Calculated properties

[rev-vdW-DF2] substitutional Re on the Sn site in freestanding 1T-SnS2 monolayer (remark: a lower bound, as the guest's own compounds aren't counted; not checked against measurements): zero-charge defect formation energy, tin-rich growth conditions, bulk hcp Re as reference phase = 0.75 eV, zero-charge defect formation energy, sulfur-rich growth conditions, bulk hcp Re as reference phase = -0.36 eV